crystal & symmetry & case & observed & functional & result \\
\hline
SnPtSe4 & P-3m1 & Ga substituting for Sn, 1 in 4 & - & rVV10 & a 3.872 Å; length of lattice vector c 10.87 Å; doped-site bond distance d_avg, averaged over the 6 nearest neighbours 2.678 Å; relative variation of the volume per atom -2.786 % \\
Tl3ClBr2 & P-6m2 & under -2.4% of biaxial strain in the (0001) plane (on the ordered crystal's own axes) & - & GGA-PBE & a 4.476 Å; length of lattice vector c 12.50 Å \\
SnGeS4 & I41/a, tetragonal & aluminum substituting for germanium (AlGe), 1 out of 10 & - & PBE+D3(BJ) & a 5.119 Å; length of lattice vector c 21.84 Å; doped-site bond distance d_avg, averaged over the 4 nearest neighbours 2.264 Å; relative variation of the volume per atom 0.152 % \\
yttrium indium nitride YInN2 & R-3m, rhombohedral & carbon substituting for nitrogen (CN), 1 out of 14 & - & GGA-PBEsol & a 3.423 Å; length of lattice vector c 15.93 Å; doped-site bond distance d_avg, averaged over the 6 nearest neighbours 2.399 Å; relative variation of the volume per atom 0.747 % \\
tungsten molybdenum carbide WMoC & Pna21, orthorhombic & - & - & GGA-PBE & a 5.219 Å; unit cell dimension b 6.078 Å; length of lattice vector c 4.743 Å; density 12.88 g/cm3; average distance from each atom to its closest neighbor 2.103 Å; shortest interatomic contact 2.103 Å \\
titanium molybdenum vanadium telluride TiMo2VTe8 & Pm, monoclinic & - & - & PBE+D3(BJ) & a 6.435 Å; unit cell dimension b 3.441 Å; length of lattice vector c 12.98 Å; density 7.576 g/cm3; average distance from each atom to its closest neighbor 2.710 Å; β (conventional cell) 90.69 deg \\
Al2PAs & P3m1, trigonal & - & - & GGA-PBEsol & a 3.939 Å; length of lattice vector c 6.463 Å \\
Hg-In compound HgIn & R-3m, rhombohedral & silver substituting for indium (AgIn), 1 out of 16 & - & GGA-PBE & a 3.632 Å; length of lattice vector c 14.14 Å; doped-site bond distance d_avg, averaged over the 6 nearest neighbours 3.071 Å; relative variation of the volume per atom -0.430 % \\
W3NbSSe7 & P3m1, trigonal & - & - & rev-vdW-DF2 & a 3.320 Å; length of lattice vector c 25.88 Å \\
chalcopyrite GaAgS2 & I-42d, tetragonal & - & a = 5.755 Å, density 4.702 g/cm³ (298 K) & GGA-PBEsol & a 5.667 Å; length of lattice vector c 10.57 Å; density 4.727 g/cm3; average distance from each atom to its closest neighbor 2.356 Å; shortest interatomic contact 2.308 Å \\
ZrGeTe4 & Cmc21, orthorhombic & antimony substituting for tellurium (SbTe) (site 1 of 4), 1 out of 24 & - & r2SCAN+D3(BJ) & a 3.971 Å; unit cell dimension b 16.23 Å; length of lattice vector c 11.08 Å; doped-site bond distance d_avg, averaged over the 3 nearest neighbours 2.919 Å; relative variation of the volume per atom -0.726 % \\
cubic Laves phase PbAu2 & - & silver substituting for gold (AgAu), 1 out of 16 & - & GGA-PBE & a 8.109 Å; doped-site bond distance d_avg, averaged over the 6 nearest neighbours 2.857 Å; relative variation of the volume per atom -0.015 % \\
Mg-Sc compound Mg2Sc & P63/mmc, hexagonal & - & - & r²SCAN & a 3.239 Å; length of lattice vector c 15.64 Å \\
yttrium niobium silicide YNbSi4 & Amm2, orthorhombic & - & - & GGA-PBEsol & a 3.646 Å; unit cell dimension b 3.643 Å; length of lattice vector c 15.17 Å \\
α-Si3N4 & - & cerium substituting for silicon (CeSi) (site 2 of 2), 1 out of 12 & - & LDA & a 7.961 Å; length of lattice vector c 5.635 Å; doped-site bond distance d_avg, averaged over the 4 nearest neighbours 2.144 Å; relative variation of the volume per atom 5.917 % \\
calcium lead titanium oxide CaPbTi2O6 & Pmm2, orthorhombic & - & - & GGA-PBEsol & a 3.764 Å; unit cell dimension b 7.598 Å; density 5.807 g/cm3; average distance from each atom to its closest neighbor 1.965 Å; average distance between Ti and its 5 nearest neighbours 1.909 Å \\